Simulation summary

an unsupported (-111) nanosheet comprising 6 cationic layers of m-HfO2 (P21/c) (bare, doped with 1 Nb for Hf and 1 N for O per 44 Å² cell, dopants in the middle layers) was studied in r²SCAN+rVV10 (remark: not checked against measurements), where its mean effective coordination number of Nb equals 6.0, its mean bond length of Nb equals 2.048 Å, its mean Bader charge of Nb equals 2.76 e, its mean number of cations bound to N equals 4, its mean bond length of N equals 2.150 Å and its mean Bader charge of N equals -1.59 e.